DFT results

When WNb2Ge2Si4 [C2/m] (+3% axial strain in the [001] direction) is calculated with r2SCAN meta-GGA, the near-Fermi-level density of states (DOS, window half-width ≈ 0.2 eV) is 0.261 states/eV per atom, the total energy per atom referenced to zero strain is 14.63 meV/atom and the applied uniaxial stress (σ > 0 for tension) is 10.21 GPa.

When ScRu2Sb2 [I4/mmm] is calculated with DFT-LDA, the near-Fermi-level density of states (DOS, window half-width ≈ 0.2 eV) is 0.576 states/eV per atom.

We ran EV93 on D019 MoIr3 ((0001) biaxial strain, ε∥ = -1.5%, ε⊥ = 0) (remark: doubtful: the average over energy may be far from the value at the Fermi level itself, and can even change the other way) and found that its near-Fermi-level density of states (DOS, window half-width ≈ 0.2 eV) is 0.578 states/eV per atom.

We ran r2SCAN meta-GGA on BaCd2Pd [Cmcm] (same cell size and shape as BaMg2Pd) (remark: doubtful: the k-mesh, or the interpolation on it, may be too coarse) and found that its near-Fermi-level density of states (DOS, window half-width ≈ 0.2 eV) is 0.480 states/eV per atom.

When Zr2W3Cr [R-3m] is calculated with WC, the near-Fermi-level density of states (DOS, window half-width ≈ 0.2 eV) is 0.522 states/eV per atom.

We ran rMS-RPBEl on VNi2Al [Fm-3m] and found that its near-Fermi-level density of states (DOS, window half-width ≈ 0.2 eV) is 0.817 states/eV per atom and its mean Fermi velocity ⟨vF⟩ is 2.607 10⁵ m/s.

When HfPd4Zn [F-43m] is calculated with vdW-DF-C09, the near-Fermi-level density of states (DOS, window half-width ≈ 0.2 eV) is 0.564 states/eV per atom.

When BaPdCuGa [R3m] is calculated with DFT (PBEsol), the near-Fermi-level density of states (DOS, window half-width ≈ 0.2 eV) is 0.645 states/eV per atom, the G_Hill is 21.20 GPa, the Young's modulus E in the Hill approximation is 56.60 GPa, the elastic tensor component C11 is 116.7 GPa, the elastic tensor component C12 is 52.72 GPa and the elastic tensor component C13 is 26.71 GPa.

When indium(I) selenide [P6_3/mmc] is calculated with HSE06 hybrid DFT, the near-Fermi-level density of states (DOS, window half-width ≈ 0.2 eV) is 0.291 states/eV per atom.

We ran HSE06 hybrid DFT on CoNi4Pd3 [Cmmm] and found that its near-Fermi-level density of states (DOS, window half-width ≈ 0.2 eV) is 0.298 states/eV per atom, its spin polarization ratio near the Fermi energy is -35.69 % and its maximum spin magnetic moment on a single atom is 2.406 μB.

When In4NAs3 [Pmm2] (same cell size and shape as In4NP3) is calculated with HSE06 hybrid DFT, the near-Fermi-level density of states (DOS, window half-width ≈ 0.2 eV) is 0.016 states/eV per atom.

We ran DFT (PBEsol) on B1 yttrium arsenide (same cell size and shape as NpAs) and found that its near-Fermi-level density of states (DOS, window half-width ≈ 0.2 eV) is 0.118 states/eV per atom.